cubic NaKS (space group P-43m) / HSEsol / heat of formation -1.14 eV per atom
Na2Au3In (space group P63/mmc) / DFT (r2SCAN) / net spin moment 0.00 μ_B/atom
GdO(OH) (space group R3m) / r2SCAN+rVV10 / net spin moment 0.00 μ_B/atom
monoclinic TlK3Cs2O4 (space group P2_1/m) / DFT (r2SCAN) / mass density 4.70 g cm⁻³ / formation energy with respect to competing phases 22 meV atom⁻¹ / cohesive energy of the solid 2.96 eV per atom